* Hf2ZrV2Se10 (C2/m): DFT-LDA theoretical electronic band gap 0.00 eV
* Ta3NbV (C2/m): HSE06 hybrid DFT theoretical electronic band gap 0.00 eV